Calculated properties

O at the asymmetric 33.6° grain boundary (-2 -13 5)/(-3 -3 2) (Σ33) in bcc Mo, lowest configuration found in the search, areal density 2.86 solute atoms/nm² | RPBE (remark: not checked against measurements) | segregation energy from its most stable site in bulk Mo (negative if bound) (mean per solute atom) -2.65 eV